| formula | system | method | remark | result |
|---|---|---|---|---|
| β-Si3N4(0001) surface terminated with 6.0 OH and 6.0 NH per nm² | band of the O-H stretch of hydrogen-bonded OH bonded to Si (one mode per cell) at the reacting site after the step O-H* + HfCl4 → O-HfCl3* + HCl, 1.5 nm² cell | rev-vdW-DF2 | not checked against measurements; the product may have lower forms | surface-normal component of the infrared intensity per cell 2.1 km/mol |
| V_O+NH defect near the interface of orthorhombic-phase HfO2(100) on amorphous SiO2 | 0.3 Å into the orthorhombic HfO2 from interface 1 | HISS | one site in one model; shallow levels aren't counted; the passivant doesn't stay bonded at the defect; includes a wider rearrangement of the stack; a more oxidized form may be more stable; its depth differs with its charge | stable charge state with the Fermi level at the VBM of orthorhombic HfO2 4 e; stable charge state (E_F at CBM of orthorhombic HfO2) 0.00 e |
| the reaction Co(acac)2* → Co(acac)* + acac* on Si-terminated CoSi2(111) precovered with 4.7 I per nm² | 1.49 nm² cell, acac: acetylacetonate | RPBE//rev-vdW-DF2 | getting through the layer probably has a higher barrier; the reactant is unbound in this method, so this means little | E_a from the adsorbed reactant 1.41 eV |
| Q³ α-cristobalite SiO2(101) surface (4.9 SiOH nm⁻²) | band of the O-H stretch of weakly hydrogen-bonded OH bonded to Si (the higher in wavenumber of 2 such; 2 modes per cell) at the reacting site before the step O-H* + Hf(OEt)4 → O-Hf(OEt)3* + EtOH, 1.6 nm² cell | r2SCAN+rVV10 | not checked against measurements | surface-normal component of the infrared intensity per cell 8.9 km/mol |
| SiH2Cl2 adsorbed on a MnP-type RhSi(011) slab (axes b < a < c), Si-terminated and precovered with 17.7 F per nm² | 1.58 nm² cell | rev-vdW-DF2 | the surface itself rearranges; the layer rearranges into a lower form than its reference; an adsorbed state may be short-lived; the layer has a lower arrangement that the search missed; may include a further rebuilding of the surface | q_ads (Bader) 0.04 e; work function change upon adsorption, ΔΦ -0.18 eV; ω_max of the adsorbate (harmonic) 2233 cm^-1 |
| amorphous InGaZnO4 (cooled at 3 K/ps) | Zn atom (bonded to 4 O; 3.24 Å from the defect) at an O vacancy holding one H (charge -1; as H on metal; the missing O was bonded to 1 In, 1 Ga and 2 Zn; nearest metals Zn at 1.3 Å, Ga at 1.9 Å, Zn at 1.9 Å, In at 2.6 Å and Ga at 3.2 Å) | r2SCAN | not checked against measurements; a learned potential made the glass; it may ionize in a larger cell; metals trap two of the electrons, and in HSE06 such forms are almost never as stable as charge +1; without the cell's charged background, about 0.2 eV higher per unit of positive charge; with the core hole its sign may differ | initial-state ΔBE(Zn 1s) vs. the Zn mean in the defect-free film 0.46 eV; Zn 1s binding energy shift without final-state effects, relative to the same atom in the absence of the defect 0.27 eV |
| reaction Si2H6* + Cl* → SiH3SiH2* + HCl* on Ru(0001) precovered with 5.9 Cl per nm² | 1.02 nm² cell | harmonic transition-state theory on optB88-vdW//rev-vdW-DF2 | the same calculation in rev-vdW-DF2 missed its lab check on clean surfaces' barriers; an adsorbate has partly split; the barrier may be too high, as the path starts above the reactants' lowest state; a lower path, on which other bonds change too, may exist; the barrier may be too low, as DFT didn't follow the whole path | log10 of the reverse reaction rate per site in s⁻¹ at unit coverages and 300 °C 0.6 |
| clean GaAs(110) | N atom (bonded to 2 C and Zr; one of 2 alike) of intact adsorbed Zr(NMe2)4, coverage 0.74 per nm² | r2SCAN ΔSCF on r2SCAN+rVV10 geometries | its lab check passed, but had no case like this | N 1s binding energy (referenced to the vacuum level of the adsorbate-free surface, calibrated to one measured line) 403.20 eV |